{"compound": "LaNi2Si2", "space_group": "#139", "system": "(103) slab, spin-unpolarized", "method": "r2SCAN+rVV10", "work function Φ [eV]": 3.90}
{"compound": "F–Si–NH–Si–OH dimers at −1% strain", "method": "VASP (PBE, initial state)", "oxygen 1s binding-energy shift ΔEB [eV]": -0.61, "left-atom Si 2p BE shift [eV]": 1.04}
{"compound": "F12Pb2Sr3Tl2", "space_group": "#8", "method": "r2SCAN", "magnetization M [μ_B/atom]": 0.00}
{"compound": "BrO2Pb2Tl", "space_group": "#63", "method": "HSE06+D3", "magnetization M [μ_B/atom]": 0.00}
{"compound": "CuGaO2, doped with 10^18 cm⁻³ Na, grown at 1100 °C with anion share 1 and copper share 0.5 and 10^−2 bar of hydrogen, annealed at 400 °C", "method": "VASP (PBEsol with hybrid band edges)", "remark": "hydrogen from H2 or its compound with the anion, whichever gives it the lower chemical potential", "acceptor ionization energy EA [eV]": 0.452}
{"compound": "S3SnSr", "space_group": "#62", "method": "HSE06", "calculated Eg^dir [eV]": 1.92}
{"compound": "Th2Sn", "space_group": "P63/mmc", "method": "PBE", "ρ [g/cm³]": 10.71, "energy above the lowest-energy combination of other phases [meV per atom]": 47, "cohesive energy [eV/atom]": 5.64, "Fermi-level density of states [per eV per atom]": 0.69}
{"compound": "CNb2Pb2", "space_group": "#164", "method": "r2SCAN", "magnetization M [μ_B/atom]": 0.00}